DFT results

α-Al₄SiC₄, compare: mixture; BEEF-vdW against the same mixture relaxed again; energy in BEEF-vdW above the mixture of its competing phases 142 meV per atom